An O atom (bonded to 2 Ga and 1 Zn; 2.86 Å from the defect) at an O vacancy holding one H (charge +1; as H on metal; the missing O was bonded to 3 Ga; nearest metals Ga at 1.9 Å, Ga at 2.0 Å, Ga at 2.1 Å, Ga at 3.0 Å and Ga at 3.5 Å) in Ga-Zn-O in the amorphous phase (Ga:Zn at. ratio 5:1) was studied in HSE06 on r²SCAN geometries (remark: such values missed their lab check; a learned potential made the glass), where its ¹⁷O quadrupole coupling constant (C_Q) equals 6.04 MHz.
An O atom (bonded to 3 Ga; 3.14 Å from the defect) at interstitial H (charge -1; as H on metal; nearest metals Ga at 1.6 Å, Ga at 2.3 Å, Ga at 2.4 Å, Ga at 2.8 Å and Ga at 3.0 Å) in In-Ga-O in the amorphous phase (In:Ga at. ratio 1:5) was studied in r²SCAN (remark: such values missed their lab check; a learned potential made the glass; usually not the lowest form at this charge), where its ¹⁷O quadrupole coupling constant (C_Q) equals 4.63 MHz and its EFG asymmetry parameter η equals 0.17.
Within LAK on r²SCAN geometries, an O atom (bonded to 1 Ga and 2 Zn; to 1 Ga and 3 Zn without the defect; 3.14 Å from the defect) at an O vacancy (charge 0; the missing O was bonded to 1 Ga and 3 Zn; nearest metals Zn at 1.4 Å, Zn at 1.8 Å, Zn at 2.1 Å, Ga at 2.2 Å and Ga at 3.5 Å) in Ga-Zn-O in the amorphous phase (Ga:Zn at. ratio 1:1) (remark: such values missed their lab check; a learned potential made the glass) is found to have a ¹⁷O quadrupole coupling constant (C_Q) of 3.70 MHz.
Within r²SCAN with semicore states, an O atom (bonded to 2 Ga and 1 Zn at 1.82 to 2.04 Å) in a-InGaZnO (In:Ga:Zn = 2:3:1) (defect-free, melt-quenched sample 6) (remark: such values missed their lab check; a learned potential made the glass) is found to have a ¹⁷O quadrupole coupling constant (C_Q) of 5.54 MHz.